compound, space group, system, functional, V/N [Å³ per atom]
C₃ClN, P2₁/m, P = 4.5 GPa, HSE06+D3, 14.4